Simulation summary

Crystal & Symmetry & System & Theory & Remark & Result \\
\hline
cubic copper & Fm$\bar{3}$m & cleavage fracture on (111) planes, cleaved between atomic layers spaced 2.06 Å apart & RPBE on rescaled r2SCAN geometries & not checked against measurements & Griffith work of fracture after relaxation in a 1×1 in-plane cell (both fracture surfaces together) 2.23 J/m2; sum of the unrelaxed surface energies of the two cleavage faces (γ$_1$ + γ$_2$) 2.23 J/m2; ideal cleavage strength (rigid separation, estimated at the opening where the r2SCAN stress peaks) 17.4 GPa \\
Al & Fm-3m & cleavage through a sheet of Cd on Al sites in the (111) plane, 3.63 Cd per nm² or 1 per 4 primitive cells of the plane, neutral cell, cut between atomic planes 2.30 Å apart & PBEsol on rescaled r2SCAN geometries & not checked against measurements & relaxed work of separation W$_{sep}$ (both surfaces combined) 1.649 J/m2 \\
hexagonal cobalt metal & P6$_3$/mmc & (0001) cleavage through a layer of substitutional Pd on Co sites, 4.78 Pd atoms/nm² (1 per 4 primitive surface cells), charge-neutral supercell, cleaved between atomic layers 1.98 Å apart & r2SCAN+rVV10 on rescaled PBEsol geometries & not checked against measurements & relaxed work of separation W$_{sep}$ (both surfaces combined) 4.61 J/m2 \\